formula & system & theory & remark & result \\
\hline
β-Si3N4(0001) with 6.0 OH and 6.0 NH per nm² & one impact of a neutral 50 eV Ar atom, incident along the normal, aimed at a point 0.1 Å from the highest Si atom, on a line that passes 0.96 Å from O 1.2 Å above the top and 1.84 Å from H 1.1 Å above the top, slab at 0 K, depths below the host's highest atom, negative above it & r2SCAN molecular dynamics & one trajectory, not a mean & change in potential energy ΔU at t = 0.8 fs -0.01 eV; change in potential energy ΔU at t = 5 fs 0.14 eV; change in potential energy ΔU at t = 9.2 fs 1.51 eV; change in potential energy ΔU at t = 13.4 fs 7.39 eV; change in potential energy ΔU at t = 18.9 fs 10.62 eV; change in potential energy ΔU at t = 25.7 fs 21.67 eV \\
amorphous HfO2 surface with 6.7 nm⁻² OH, modified by OH→F replacement at 6.7 nm⁻² & recoil ejection of HfF from the surface, kick along the outward normal to the group HfF as a whole, which has 2 Hf-O and 3 Hf-F bonds to the surface and whose Hf lies 1.90 Å below the highest atom, 1.19 nm² cell at 0 K, one trajectory after a recoil of 16.91 eV & r2SCAN molecular dynamics & a learned potential made the glass & change in potential energy ΔU at t = 14.26 fs 1.74 eV; change in potential energy ΔU at t = 26.52 fs 4.01 eV; change in potential energy ΔU at t = 42.92 fs 6.51 eV; change in potential energy ΔU at t = 66.58 fs 9.01 eV; change in potential energy ΔU at t = 95.23 fs 11.09 eV; change in potential energy ΔU at t = 133.89 fs 11.53 eV \\
Si(100)-(2×1):Br with one Br per dimer Si atom & one impact of a neutral 25 eV He atom, incident along the normal, aimed at a point 0.1 Å from the highest Si atom, on a line that passes 0.77 Å from Br 2.1 Å above the top and 0.10 Å from Si at the top, slab at 0 K, depths below the host's highest atom, negative above it & r2SCAN molecular dynamics & one trajectory, not a mean & change in potential energy ΔU at t = 0.4 fs 0.02 eV; change in potential energy ΔU at t = 2.2 fs 0.19 eV; change in potential energy ΔU at t = 4.1 fs 1.59 eV; change in potential energy ΔU at t = 6.2 fs 8.58 eV; change in potential energy ΔU at t = 7.7 fs 14.27 eV; change in potential energy ΔU at t = 8.8 fs 12.47 eV \\
amorphous Al2O3 bearing F, in a rearranged configuration & recoil ejection of AlF2 from the surface, kick along the outward normal to the group AlF2 as a whole with ligands that it shared with its neighbours, which has 4 Al-O and 2 F-Al bonds to the surface and whose Al lies 2.99 Å below the highest atom, 1.11 nm² cell at 0 K, one trajectory after a recoil of 22.45 eV & r2SCAN molecular dynamics & a learned potential made the glass & change in potential energy ΔU at t = 6.69 fs 2.02 eV; change in potential energy ΔU at t = 13.68 fs 4.96 eV; change in potential energy ΔU at t = 20.86 fs 6.76 eV; change in potential energy ΔU at t = 29.38 fs 8.05 eV; change in potential energy ΔU at t = 37.49 fs 9.06 eV; change in potential energy ΔU at t = 47.6 fs 10.02 eV \\
clean Cu(111) surface & one impact of a neutral 25 eV F atom, incident along the normal, aimed at a point 0.1 Å from the highest Cu atom, on a line that passes 0.10 Å from Cu at the top and 1.36 Å from Cu 2.1 Å below the top, slab at 0 K, depths below the host's highest atom, negative above it & r2SCAN molecular dynamics & the pseudopotentials make the closest collision's repulsion too low; one trajectory, not a mean & change in potential energy ΔU at t = 575.2 fs 3.40 eV \\